Computed values

Q: What does HSE06 give for ThRh2As (Pnma)?
A: The computed E_gap is 0.0 eV.

Task: estimate the PBEsol result for SrIr4Al2Si2 (P4/mmm).
Answer: computed E_gap 0.0 eV

Task: estimate the HSE06 result for MgSc6C2O6 (Fm-3m).
Answer: computed E_gap 0.6 eV

Q: What does HSE06 give for ZnSn3O7 (P-1)?
A: The computed E_gap is 2.9 eV.